Computed values

a shorted capacitor of wurtzite Al0.67Sc0.33N (0001) between Ti-ended TiN(111) electrodes, 8 cation planes thick, ordered alloy with zigzag chains of the rarer cation, rock-salt TiN strained to fit the film, abrupt single-domain model, with Pt in place of the metal of the electrode's first plane at its top interface, polarized toward the top interface; r2SCAN+rVV10 (remark: not checked against measurements; the electrode is strained by up to 5.6%; an electrode reconstructed); out-of-plane zero-field polarization of the structure in the film's middle (counted from the layered hexagonal structure): 114.6 μC/cm²; electric displacement field in the film's middle: 119.3 μC/cm²; out-of-plane strain in the film's middle (relative to the bulk at the same in-plane lattice): 0.8 %
a shorted capacitor of wurtzite AlN (0001) between Ti-ended TiN(111) electrodes, 8 cation planes thick, rock-salt TiN strained to fit the film, abrupt single-domain model, with 1/3 N removed for each outermost cation at its top interface, polarized away from the top interface; r2SCAN+rVV10 (remark: not checked against measurements); out-of-plane zero-field polarization of the structure in the film's middle (counted from the layered hexagonal structure): 138.3 μC/cm²; electric displacement field in the film's middle: 141.3 μC/cm²; out-of-plane strain in the film's middle (relative to the bulk at the same in-plane lattice): 0.2 %; mean out-of-plane polar cation-anion offset in the bulk: 0.59 Å
a shorted capacitor of tetragonal (P4mm) KNbO3 (001) between Ru-ended RuAl(001) electrodes, 16 cation planes thick, ending in NbO2 below and KO above, CsCl-type RuAl strained to fit the film, abrupt single-domain model, polarized toward the top interface; r2SCAN+rVV10 (remark: not checked against measurements; the electrode is strained by up to 5.8%; carriers spilled into the film in r2SCAN+rVV10, so barriers and fields reflect a pinned band edge, not the interface); out-of-plane zero-field polarization of the structure in the film's middle: 26.7 μC/cm²
TiN/o-ZrO2/TiN stack in short circuit ((001)-oriented Pca2_1 film, N-terminated (111) electrodes), 8 cation planes thick, rock-salt TiN strained to fit the film, abrupt single-domain model, polarization counted from cubic fluorite; r2SCAN+rVV10 (remark: not checked against measurements; an electrode reconstructed); out-of-plane zero-field polarization of the structure in the film's middle (counted from cubic fluorite): 71.7 μC/cm²; electric displacement field in the film's middle: 76.1 μC/cm²; out-of-plane strain in the film's middle (relative to the bulk at the same in-plane lattice): -0.9 %
TiN/o-HfO2/TiN stack in short circuit ((001)-oriented Pca2_1 film, Ti-terminated (111) electrodes), 8 cation planes thick, rock-salt TiN strained to fit the film, abrupt single-domain model, polarization counted from cubic fluorite, with 1/2 O added for each outermost cation at its top interface, polarized toward the top interface; r2SCAN+rVV10 (remark: not checked against measurements); out-of-plane zero-field polarization of the structure in the film's middle (counted from cubic fluorite): 52.3 μC/cm²; electric displacement field in the film's middle: 51.7 μC/cm²; out-of-plane strain in the film's middle (relative to the bulk at the same in-plane lattice): 0.0 %; mean out-of-plane polar cation-anion offset in the bulk: 0.29 Å
tetragonal (P4mm) PbZr0.5Ti0.5O3(001) sandwiched between LaO-terminated LaNiO3(001) electrodes under short-circuit conditions, 17 cation planes thick, ending in (Zr,Ti)O2, ordered alloy, cubic perovskite LaNiO3 strained to fit the film, abrupt single-domain model; r2SCAN+rVV10 (remark: not checked against measurements; the electrode is strained by up to 5.1%; carriers spilled into the film in r2SCAN+rVV10, so barriers and fields reflect a pinned band edge, not the interface); out-of-plane zero-field polarization of the structure in the film's middle: 69.0 μC/cm²
IrO2/o-Hf0.5Zr0.5O2/IrO2 stack in short circuit ((001)-oriented Pca2_1 film, O-terminated (100) electrodes), 8 cation planes thick, ordered alloy, rutile IrO2 strained to fit the film, abrupt single-domain model, polarization counted from cubic fluorite, with 1/2 O removed and 1/2 F added for each outermost cation at its top interface, polarized toward the top interface; r2SCAN+rVV10 (remark: not checked against measurements; an electrode reconstructed; the film became distorted at an interface); out-of-plane zero-field polarization of the structure in the film's middle (counted from cubic fluorite): 34.5 μC/cm²; electric displacement field in the film's middle: 29.9 μC/cm²; out-of-plane strain in the film's middle (relative to the bulk at the same in-plane lattice): 0.4 %
zero-bias junction of w-Zn0.67Mg0.33O(0001) with Al-terminated RuAl(001) on both sides, 8 cation planes thick, ordered alloy with zigzag chains of the rarer cation, CsCl-type RuAl strained to fit the film, abrupt single-domain model; r2SCAN+rVV10 (remark: not checked against measurements; the electrode is strained by up to 5.9%; carriers spilled into the film in r2SCAN+rVV10, so barriers and fields reflect a pinned band edge, not the interface); out-of-plane zero-field polarization of the structure in the film's middle (counted from the layered hexagonal structure): 81.8 μC/cm²
a shorted capacitor of wurtzite Al0.67Sc0.33N (0001) between Mo(110) electrodes, 8 cation planes thick, ordered alloy with zigzag chains of the rarer cation, bcc Mo strained to fit the film, single domain, with Si in place of all the outermost cations at its top interface, polarized away from the top interface; r2SCAN+rVV10 (remark: not checked against measurements; an interface reacted); out-of-plane zero-field polarization of the structure in the film's middle (counted from the layered hexagonal structure): 108.5 μC/cm²; electric displacement field in the film's middle: 110.0 μC/cm²; out-of-plane strain in the film's middle (relative to the bulk at the same in-plane lattice): 0.5 %
wurtzite Al0.67Sc0.33N(0001) capacitor with short-circuited Pt(111) electrodes, 8 cation planes thick, ordered alloy with zigzag chains of the rarer cation, fcc Pt strained to fit the film, single domain, with 1/3 O added for each outermost cation at its top interface, polarized toward the top interface; r2SCAN+rVV10 (remark: not checked against measurements; an interface reacted); out-of-plane zero-field polarization of the structure in the film's middle (counted from the layered hexagonal structure): 100.7 μC/cm²; electric displacement field in the film's middle: 98.6 μC/cm²; out-of-plane strain in the film's middle (relative to the bulk at the same in-plane lattice): -0.5 %
a shorted capacitor of polar (Pca21) Hf0.5Zr0.5O2 (001) between Ti-ended TiN(111) electrodes, 8 cation planes thick, ordered alloy, rock-salt TiN strained to fit the film, single domain, polarization counted from cubic fluorite, with Si in place of all the outermost cations at its top interface, polarized toward the top interface; r2SCAN+rVV10 (remark: not checked against measurements; an interface reacted); out-of-plane zero-field polarization of the structure in the film's middle (counted from cubic fluorite): 49.3 μC/cm²; electric displacement field in the film's middle: 48.1 μC/cm²; out-of-plane strain in the film's middle (relative to the bulk at the same in-plane lattice): 0.3 %
wurtzite Al0.67Sc0.33N(0001) capacitor with short-circuited W(110) electrodes, 8 cation planes thick, ordered alloy with zigzag chains of the rarer cation, bcc W strained to fit the film, abrupt single-domain model, with 1/3 N removed for each outermost cation at its top interface, polarized toward the top interface; r2SCAN+rVV10 (remark: not checked against measurements); out-of-plane zero-field polarization of the structure in the film's middle (counted from the layered hexagonal structure): 107.8 μC/cm²; electric displacement field in the film's middle: 108.3 μC/cm²; out-of-plane strain in the film's middle (relative to the bulk at the same in-plane lattice): 0.2 %; mean out-of-plane polar cation-anion offset in the bulk: 0.50 Å
RuO2/o-Hf0.5Zr0.5O2/RuO2 stack in short circuit ((001)-oriented Pca2_1 film, O-terminated (100) electrodes), 8 cation planes thick, ordered alloy, rutile RuO2 strained to fit the film, abrupt single-domain model, polarization counted from cubic fluorite, with 1/2 O removed and 1/2 F added for each outermost cation at its top interface, polarized away from the top interface; r2SCAN+rVV10 (remark: not checked against measurements); out-of-plane zero-field polarization of the structure in the film's middle (counted from cubic fluorite): 41.5 μC/cm²; out-of-plane strain in the film's middle (relative to the bulk at the same in-plane lattice): 0.3 %; mean out-of-plane polar cation-anion offset in the bulk: 0.29 Å
shorted capacitor of polar (Pca21) Hf0.5Zr0.5O2 (001) on Ti-ended TiN(111) and under Ta-ended TaN(111), 8 cation planes thick, ordered alloy, rock-salt TiN and rock-salt TaN strained to fit the film, abrupt single-domain model, polarization counted from cubic fluorite, polarized away from the top interface; r2SCAN+rVV10 (remark: not checked against measurements; an electrode reconstructed; the film became distorted at an interface); out-of-plane zero-field polarization of the structure in the film's middle (counted from cubic fluorite): 48.7 μC/cm²; electric displacement field in the film's middle: 47.0 μC/cm²; out-of-plane strain in the film's middle (relative to the bulk at the same in-plane lattice): 0.2 %